First-principles data

1. cubic TiAl<sub>7</sub> in Fm-3m, No. 225: EAM (force field) minimum optical phonon frequency ω<sub>min</sub> at the Γ point (imaginary modes negative) 121.3 1/cm
2. trigonal In<sub>2</sub>HfCl<sub>6</sub> in P-3m1, No. 164: r2SCAN+rVV10 ΔE<sub>f</sub> -1.70 eV per atom